At the HSE06 on r2SCAN geometries level, an O atom (bonded to 2 In and 1 Zn; 3.01 Å from the defect) at an O vacancy holding one H (charge +1; as H on metal; the missing O was bonded to 2 In and 1 Ga; nearest metals Ga at 1.9 Å, In at 2.1 Å, In at 2.5 Å, Ga at 3.3 Å and In at 3.7 Å) in low-density a-InGaZnO4 model with ρ = 4.75 g·cm⁻³ (remark: such values missed their lab check; a learned potential made the glass) shows a ¹⁷O C_Q of 5.26 MHz.